Computed values

Crystal & Symmetry & Method & Mass that the first step takes up as Mg [%] \\
\hline
La9In3O2 & P-3m1 & DFT (r2SCAN) & 7.5 \\
Lu3Pd2In3 & P-62m & DFT (r2SCAN) & 2.8 \\
BiMgNi2O6 & R3 & r²SCAN+rVV10 & 2.7 \\
cubic La$_8$Co & Fm$\bar{3}$m, #225 & DFT (r2SCAN) & 2.1 \\